orthorhombic SrSc$_2$HfO$_6$ (space group Imm2), at 8 GPa / CHGNet 0.3.0 (machine-learned potential) / volume 12.3 Å³/atom
rhombohedral Sr$_2$N (space group R-3m) / r2SCAN meta-GGA / volume 29.8 Å³/atom
monoclinic Mg$_5$S$_4$Se (space group Cm) / r2SCAN meta-GGA / volume 23.3 Å³/atom
hexagonal Th$_2$PtAu$_3$ (space group P-6m2) / r2SCAN meta-GGA / volume 22.5 Å³/atom